[r2SCAN with a full core hole] amorphous InGaZnO4 of low density (5.53 g/cm³), O atom (neighbours Zn at 1.96 Å (which has 4 O), In at 2.08 Å (4 O), In at 2.13 Å (5 O), In at 2.46 Å (5 O); 2.51 Å from the defect) at an O vacancy (charge +2; the missing O was bonded to 1 In, 1 Ga and 1 Zn; nearest metals Ga at 2.0 Å, Zn at 2.1 Å, In at 2.3 Å, Ga at 2.6 Å and Ga at 3.3 Å) (remark: such values missed their lab check; a learned potential made the glass; includes a lasting rearrangement of the glass): defect-induced shift of the same atom's O K-edge onset = -0.46 eV, E_centroid(with defect) − E_centroid(without defect) for the same atom's O K-edge absorption = -0.28 eV